Computed values

glassy As₂Se₃, reaction Se-Se + H2 → Se-H + H-Se of one molecule with one Se-Se bond, representative 2.37 Å Se–Se bond, attacked Se with 1 Se + 1 As neighbours, leaving Se with 1 Se + 1 As at 101° to the bond; transition-state theory on r2SCAN+rVV10 (remark: not checked against measurements; a learned potential made the glass; other bonds change too; may be several orders of magnitude too high; no tunnelling or back reaction); log10 of the reaction rate constant k in s⁻¹ at 25 °C, starting from the molecular precursor state beside the bond: -18.0; decadic logarithm of the rate in s⁻¹, normalised per bond, with the dissolved molecules in equilibrium with 1 bar of gas at 25 °C: -25.1
inward diffusion of N on Si/Ti-terminated TiSi₂ (C54) (131), axes a < b < c, the most weakly bound atom of an adsorbed layer of 9.5 N atoms/nm² (7 per cell), with the others left on the surface, from its most stable site up to 2.15 Å deep to that 2.15 to 4.3 Å deep; r2SCAN+rVV10 + harmonic transition-state theory on rescaled rev-vdW-DF2 geometries and vibrations (remark: not checked against measurements; the layer reconstructs the surface, and other reconstructions may be lower); common logarithm of the first-order rate constant (s⁻¹) at 200 °C: -10.1; common logarithm of the first-order rate constant (s⁻¹) at 300 °C: -6.1; common logarithm of the first-order rate constant (s⁻¹) at 400 °C: -3.2
inward diffusion of N at the stepped Ru(10-15) surface, the most weakly bound atom of an adsorbed layer of 4.9 N atoms/nm² (5 per cell), with the others left on the surface, from its most stable site on the surface to that up to 2.15 Å deep; RPBE + harmonic transition-state theory on rescaled rev-vdW-DF2 geometries and vibrations (remark: not checked against measurements; a lower route may have been missed); common logarithm of the first-order rate constant (s⁻¹) at 200 °C: -4.9; common logarithm of the first-order rate constant (s⁻¹) at 300 °C: -1.8; common logarithm of the first-order rate constant (s⁻¹) at 400 °C: 0.4
N diffusion into the Si/Ti-terminated TiSi(210) surface, axes b < c < a, the most weakly bound atom of an adsorbed layer of 5.1 N atoms/nm² (5 per cell), with the others left on the surface, from its most stable site on the surface to that up to 2.15 Å deep; BEEF-vdW + harmonic transition-state theory on rescaled rev-vdW-DF2 geometries and vibrations (remark: not checked against measurements); common logarithm of the first-order rate constant (s⁻¹) at 200 °C: 0.1; common logarithm of the first-order rate constant (s⁻¹) at 300 °C: 2.4; common logarithm of the first-order rate constant (s⁻¹) at 400 °C: 3.9